Computed values

crystal	space group	system	theory	shortest distance between the two In atoms [Å]
tetragonal Hf9In2Ga25	I4/mmm, #139	distant pair	r²SCAN	4.561
monoclinic InGa5AlSb7	Cm, #8	distant pair	HSE06	7.546
triclinic Sn3InGe11C3	P1, #1	distant pair	r²SCAN	4.272